Calculated properties

According to HISS, CaLaAg2Pb2 [P-3m1] has a computed band gap of 0.00 eV.
At the HSE level, ScCoAlGa [Cmc21] shows a computed band gap of 0.00 eV.
According to HSE, In6Rh2Pt [P-3m1, trigonal] has a computed band gap of 0.00 eV.
According to GGA-PBEsol, VPtPdCu [F-43m, cubic] has a computed band gap of 0.00 eV.
At the r²SCAN level, TiCrN [P4/nmm, tetragonal] shows a computed band gap of 0.00 eV.
At the HSE06+D3(BJ) level, C7H13ClN2O5 [P21/c, monoclinic] (+3.6% shear deformation between [001] and [010]) shows a computed band gap of 6.34 eV.
According to PBE0, InGaSSe [P63mc, hexagonal] has a computed band gap of 2.18 eV.
According to HSE, HgZn3S2Se2 [R3m] (+2% biaxial strain in the (0001) plane, other dimensions held) has a computed band gap of 1.12 eV.